[HSE06 on r²SCAN geometries] cubic SrTiO3 (Pm-3m) with H on 2.08% of the O sites (1.0×10²¹ cm⁻³), periodic array of neutral dopants, at the undoped r2SCAN lattice, no spin-orbit coupling (remark: this method missed its lab check): computed change in the band gap (undoped host with as many electrons in jellium) = 0.056 eV, optical effective mass (undoped host with as many electrons in jellium) = 0.682 m_e, unscreened plasma energy (undoped host with as many electrons in jellium) = 1.46 eV
[DFT-r2SCAN] W_Zn-doped Zn2SnO4 (P4122) at 6.25% site fraction, 1.5×10²¹ W/cm³, periodic array of neutral dopants, site beside 6 O, at the undoped r2SCAN lattice, site symmetry 2, no spin-orbit coupling (remark: the same calculation in HSE06 missed its lab check): computed change in the band gap (undoped host with as many electrons in jellium) = -0.021 eV, rise of the absorption edge (undoped host with as many electrons in jellium) = 1.362 eV, optical effective mass (undoped host with as many electrons in jellium) = 0.469 m_e, unscreened plasma energy (undoped host with as many electrons in jellium) = 2.13 eV
[HSE06 on r²SCAN geometries] GaP:Te (F-43m, N_Te = 7.7×10²⁰ cm⁻³, 3.12% of P sites), periodic array of neutral dopants, at the undoped r2SCAN lattice, no spin-orbit coupling (remark: this method missed its lab check): computed change in the band gap (undoped host with as many electrons in jellium) = -0.030 eV
[LAK on r²SCAN geometries] P-4m2 phase of GaAlAs2 with sulfur substituted for 3.12% of its arsenic atoms (6.8×10²⁰ dopants per cm³), ordered alloy, periodic array of neutral dopants, at the undoped r2SCAN lattice, no spin-orbit coupling (remark: the same calculation in HSE06 missed its lab check): computed change in the band gap (undoped host with as many electrons in jellium) = -0.003 eV
[HSE06 on r²SCAN geometries] GaP:S (F-43m, N_S = 7.7×10²⁰ cm⁻³, 3.12% of P sites), periodic array of neutral dopants, at the undoped r2SCAN lattice, no spin-orbit coupling (remark: this method missed its lab check): computed change in the band gap (undoped host with as many electrons in jellium) = -0.030 eV
[LAK on r²SCAN+rVV10 geometries] N-doped 2H-WS2 (P63/mmc) with 1% of S sites substituted (3.7×10²⁰ cm⁻³), bulk layered crystal, periodic array of neutral dopants, at the undoped r2SCAN+rVV10 lattice, no spin-orbit coupling (remark: the same calculation in HSE06 missed its lab check): computed change in the band gap (undoped host with as many holes in jellium) = 0.002 eV, optical effective mass (undoped host with as many holes in jellium) = 0.692 m_e, unscreened plasma energy (undoped host with as many holes in jellium) = 0.856 eV
[DFT-r2SCAN] Ge (Fd-3m) with Mg on 3.12% of the Ge sites (1.4×10²¹ cm⁻³), periodic array of neutral dopants, at the undoped r2SCAN lattice, no spin-orbit coupling, conduction band edge taken at L (remark: the same calculation in HSE06 missed its lab check; the band edge that is followed isn't the host's outermost in this method): computed change in the band gap (undoped host with as many holes in jellium) = 0.030 eV
[DFT-r2SCAN] Si3Ge (P-4m2) with Bi on 3.12% of the Ge sites (3.8×10²⁰ cm⁻³), ordered alloy, periodic array of neutral dopants, at the undoped r2SCAN lattice, no spin-orbit coupling (remark: the same calculation in HSE06 missed its lab check): computed change in the band gap (undoped host with as many electrons in jellium) = 0.000 eV
[TASK on r²SCAN+rVV10 geometries] Sb-doped 2H-MoTe2 (P63/mmc) with 2.08% of Te sites substituted (5.4×10²⁰ cm⁻³), bulk layered crystal, periodic array of neutral dopants, at the undoped r2SCAN+rVV10 lattice, no spin-orbit coupling (remark: the same calculation in HSE06 missed its lab check): computed change in the band gap (undoped host with as many holes in jellium) = 0.003 eV
[TASK on r²SCAN geometries] ZnSe:P (F-43m, N_P = 6.9×10²⁰ cm⁻³, 3.12% of Se sites), periodic array of neutral dopants, at the undoped r2SCAN lattice, no spin-orbit coupling (remark: the same calculation in HSE06 missed its lab check): computed change in the band gap (undoped host with as many holes in jellium) = 0.019 eV, rise of the absorption edge (undoped host with as many holes in jellium) = 0.291 eV, optical effective mass (undoped host with as many holes in jellium) = 0.697 m_e, unscreened plasma energy (undoped host with as many holes in jellium) = 1.17 eV
[LAK on r²SCAN geometries] BP (F-43m) with Si on 6.25% of the B sites (2.7×10²¹ cm⁻³), periodic array of neutral dopants, at the undoped r2SCAN lattice, no spin-orbit coupling (remark: the same calculation in HSE06 missed its lab check): computed change in the band gap (undoped host with as many electrons in jellium) = -0.022 eV, optical effective mass (undoped host with as many electrons in jellium) = 0.451 m_e, unscreened plasma energy (undoped host with as many electrons in jellium) = 2.86 eV
[LAK on r²SCAN+rVV10 geometries] 2H-MoS2 (P63/mmc) with Ta on 3.12% of the Mo sites (5.8×10²⁰ cm⁻³), bulk layered crystal, periodic array of neutral dopants, at the undoped r2SCAN+rVV10 lattice, no spin-orbit coupling (remark: the same calculation in HSE06 missed its lab check): computed change in the band gap (undoped host with as many holes in jellium) = 0.003 eV, optical effective mass (undoped host with as many holes in jellium) = 0.838 m_e, unscreened plasma energy (undoped host with as many holes in jellium) = 0.974 eV